Rb₂GeBr₆ [Fm-3m, No. 225] by r²SCAN+rVV10 → electron DOS effective mass 0.33 m_e, effective conduction band density of states (300 K) 4.7e+18 cm⁻³, energy of the next conduction band above the lowest one 4.50 eV, mh* 1.5 m_e, valence-band density-of-states effective mass 5.7 m_e, valence band effective density of states Nv at room temperature 3.4e+20 cm⁻³
La₃ZnGe [P-1, No. 2] by DFT-r2SCAN → occupation n_5d per La atom 2.3, occupied La 5d band center relative to the Fermi level -1.36 eV, occupation n_4f per La atom 0.1, occupied La 4f band center relative to the Fermi level -0.98 eV, occupation n_3d per Zn atom 9.9, occupied Zn 3d band center relative to the Fermi level -7.16 eV